{"formula": "tetragonal W2B (211) on top of hexagonal Ru (10-10), coincidence cell 2", "xc": "r2SCAN+rVV10", "work of separation [J/m²]": 5.98, "minimum atom–atom distance between film and substrate [Å]": 2.11, "work function of W2B minus that of Ru [eV]": -0.0590}
{"formula": "cubic PbTe (110) on top of tetragonal RbAgO (101)", "xc": "r2SCAN+rVV10", "work of separation [J/m²]": 0.368, "minimum atom–atom distance between film and substrate [Å]": 2.21, "dipole-induced potential shift at the interface [eV]": 1.97}